Calculated properties

Formula; Symmetry; System; lab value; Theory; Remark; Surface energy [J m-2]
body-centered cubic vanadium; -; (321) face; V (bcc, Im-3m): mean surface energy = 2.5 J/m²; DFT-PBEsol; -; 2.94
AgCu2PS4; Pmn21; (120) face; -; DFT (r2SCAN); -; 0.23
TaFeSi2; Immm; (010) face; -; DFT (r2SCAN); -; 2.27
Mn3Pd7; C2/m; (30-1) face; -; DFT (r2SCAN); -; 1.71
Pb18TiSnO22; I4; (100) surface; -; r2SCAN+rVV10; -; 0.66
Mo3Ni2N; P4132; (310) surface, no spin; -; DFT (r2SCAN); -; 2.93
ThNi5Si3; Cmcm; (010) face, NSP calculation; -; DFT (r2SCAN); -; 2.01
MgCd2Se3; Imm2; (100) face; -; r2SCAN+rVV10; -; 0.53
YZr2N3; P-3m1; (01-11) surface; -; DFT (LDA); -; 2.21
Ni3O(OH)4; P-3m1; (10-12) face; -; r2SCAN+U+rVV10; -; 0.91
PaZrCo; Fddd; (012) face, NSP calculation; -; DFT (r2SCAN); -; 1.69
RhPd2; I4/mmm; (102) face; -; RPBE; -; 1.39
K4SrU3O12; Im-3m; (210) face; -; DFT (r2SCAN); perhaps lowered by a distortion; 0.83
brownmillerite barium indate; -; (211) face; -; DFT (r2SCAN); -; 1.03
Y7InCr8Te8O48; P-1; (1-101) surface; -; r2SCAN+U; may be polar; 1.34
Y6Bi17TiO36; P1; (101) face; -; DFT (r2SCAN); -; 0.58
Sc5In; Cmmm; (131) face; -; DFT (r2SCAN); -; 1.21
Au5Cd8; I-43m; (211) face; -; DFT (r2SCAN); -; 0.75
spinel AgIn5S8; -; (110) face; -; DFT (r2SCAN); -; 0.52
Sc5SbTe4; R-3m; (01-12) face; -; DFT (r2SCAN); -; 0.66
LuRh2Tl; Fm-3m; (111) surface; -; DFT (r2SCAN); -; 1.65
CuGaO2; Pna21; (010) surface; -; DFT (r2SCAN); -; 1.27
Ni25Si9; P-3; (10-10) face, NSP calculation; -; DFT (r2SCAN); -; 2.16
Hf4BN2; Cmcm; (001) face; -; DFT-PBEsol; -; 2.39